{"compound": "Lu2MgTe4", "space_group": "P2/m", "method": "r²SCAN+rVV10", "density [g/cm^3]": 6.87, "formation energy ΔE_cp relative to the most competing phases [meV atom⁻¹]": 38, "cohesive energy of the solid [eV atom⁻¹]": 4.36}
{"compound": "Bi3InS6", "space_group": "R3m", "method": "r²SCAN+rVV10", "density [g/cm^3]": 6.16, "formation energy ΔE_cp relative to the most competing phases [meV atom⁻¹]": 42, "cohesive energy of the solid [eV atom⁻¹]": 3.35}